At the rSCAN level, Mo2Ni (I4/mcm) (+1.6% biaxial strain in the (001) plane) shows a calculated band gap of 0.00 eV.

At the HSE06 level, Co₄ZnMgS₈ (F4̄3m) (under biaxial strain of -1% in the (111) plane) shows a calculated band gap of 1.70 eV.